DFT results

BaBiSbO₆ in #149 by mTASK -> calculated minimum vertical band gap 3.101 eV
tetragonal BaWO₄, shear strain of +6.75% between the [001] and [110] directions by r²SCANh -> calculated minimum vertical band gap 6.122 eV